First-principles data

gaseous CuF(dmap), name: (1-dimethylamino-2-propoxo)fluorocopper by ωB97M-V without VV10//ωB97X-D3(BJ) => dipole moment 5.27 D